DFT-HSE06 predicts that Ga6NPSb4 (space group C222, #21) has an energy of mixing ΔE_mix (reference states: Ga3NSb2 and Ga3PSb2, both in space group I-4m2) of -21.84 meV atom⁻¹.